Calculated properties

[PBEsol on HSE06 geometries] hexagonal GaN, substitutional Al on the Ga site paired with substitutional Fe on the Ga site, charge 0, spin 5/2, about C1 symmetry, nucleus: Ga with 4 N at 1.94 to 1.95 Å, 3.18 Å from the atom with the most spin, the lower in isotropic coupling's size of 2 such: ⁶⁹Ga quadrupole coupling constant = 3.88 MHz, Voronoi spin population of the atom = 0.013 electrons